barium iron cobalt phosphide BaFeCoP$_{2}$ (C2) / HISS (remark: doubtful: it includes the strain energy of another functional's geometry) / energy relative to the I-4m2 order 9.313 meV/atom